Simulation summary

[PET-OMAD-S (machine-learned potential)] La2Rh3Al (R-3m), neutral La-on-Al antisite, 24-atom cell, from the pure elements: formation energy E_f = 1.8 eV
[r2SCAN] CrRh6Ga (#123), neutral Cr_Ga, 32-atom cell, from the pure elements: formation energy E_f = 0.6 eV